[DFT (PBEsol)] HfZrNiP in P21/m: D(E) averaged from about 0.2 eV below to about 0.2 eV above EF = 0.729 states/eV per atom
[r2SCAN meta-GGA] silver subfluoride (Ag2F): D(E) averaged from about 0.2 eV below to about 0.2 eV above EF = 0.113 states/eV per atom
[r²SCAN+rVV10] ordered Hf0.2Ti0.8N in Immm, (001) face, 22.7 Å film: D(E) averaged from about 0.2 eV below to about 0.2 eV above EF = 0.413 states/eV per atom
[r2SCAN meta-GGA] W3Mo in Immm, (010) surface, 6.7 Å film: D(E) averaged from about 0.2 eV below to about 0.2 eV above EF = 0.723 states/eV per atom
[DFT (PBE)] ZrTi4N5 in I4/m, (001) surface, 8.6 Å film: D(E) averaged from about 0.2 eV below to about 0.2 eV above EF = 0.466 states/eV per atom
[vdW-DF-cx] α-MoSi2 in I4/mmm: D(E) averaged from about 0.2 eV below to about 0.2 eV above EF = 0.084 states/eV per atom
[rVV10] WC-type NbN in P-6m2: D(E) averaged from about 0.2 eV below to about 0.2 eV above EF = 0.110 states/eV per atom
[DFT (PBEsol)] titanium disilicide, (001) film, about 8 Å thick, with Zr for the outermost Ti: D(E) averaged from about 0.2 eV below to about 0.2 eV above EF = 0.534 states/eV per atom